TlCoGaF6 (C2) was studied in r2SCAN+U, where its EFG Vzz (Ga) equals 0.63 ×10²¹ V/m², its (Vxx − Vyy)/Vzz at the Ga site equals 0.70, its Ga NQCC (absolute value) equals 2.62 MHz and its highest ν_NQR(Ga) equals 1.41 MHz. Hf2PdZn3 (P6/mmm) was studied in r²SCAN, where its reflectance at a wavelength of 450 nm equals 51 %, its reflectance at a wavelength of 550 nm equals 55 %, its reflectance at a wavelength of 633 nm equals 53 % and its reflectance at a wavelength of 650 nm equals 54 %. CrIn2BiO6 (R3) was studied in r2SCAN+U shifted to the HSE06 gap, where its photon energy at which the direct absorption coefficient reaches 1 μm⁻¹ equals 3.50 eV, its calculated optical absorption onset relative to Eg equals 0.00 eV, its photon energy at which the direct absorption coefficient reaches 10 μm⁻¹ equals 3.62 eV, its direct contribution to the absorption coefficient at 589 nm equals 0.00 per μm and its theoretical maximum power conversion efficiency of a 0.5 μm thick solar cell from direct absorption equals 1.3 %. Within r2SCAN+rVV10, Cr3Se4 (P-3m1) is found to have a mean net atomic charge of Cr from Bader analysis of 1.17 e and a mean net atomic charge of Se from Bader analysis of -0.88 e. Within r2SCAN+U, NiCa2SbO6 (P-1) is found to have an average Bader volume per Ca atom of 11.2 Å3, an average Bader volume per Ni atom of 7.8 Å3, an average Bader volume per Sb atom of 8.8 Å3 and an average Bader volume per O atom of 12.5 Å3. Within r²SCAN, Ga2Cu3Pt4 (C2/m) is found to have a lightness (L*) of 82, a CIELAB red-green coordinate a* of 1, a colour coordinate b* of 11 and a CIELAB chroma of 11. Nb2Sc5C5 (C2/m) was studied in r²SCAN, where its EFG Vzz (Nb) equals -7.92 ×10²¹ V/m², its (Vxx − Vyy)/Vzz at the Nb site equals 0.28, its Nb NQCC (absolute value) equals 61.3 MHz and its highest ν_NQR(Nb) equals 10.1 MHz. Within r2SCAN+rVV10, Rb2SmErS4 (P2/m) (remark: 4f levels left out) is found to have a calculated Eg (direct) of 2.56 eV. Cs2KCd2Cl7 (I4/mmm) was studied in r2SCAN+rVV10, where its K NQCC (absolute value) equals 0.277 MHz, its highest ν_NQR(K) equals 0.139 MHz, its EFG Vzz (Cd) equals -2.66 ×10²¹ V/m² and its (Vxx − Vyy)/Vzz at the Cd site equals 0.00. Within r²SCAN, Ca3Pd3Ge2 (Pnma) is found to have a calculated band gap Eg of 0.00 eV. Within r2SCAN+rVV10, Na2Pa2HfSe6 (C2/m) is found to have a Pa spin moment magnitude (with SOC) of 1.04 μ_B and a Hf spin moment magnitude (with SOC) of 0.36 μ_B. Within r²SCAN, MoAl2 (Cmcm) is found to have a formation energy per atom of -0.32 eV atom⁻¹.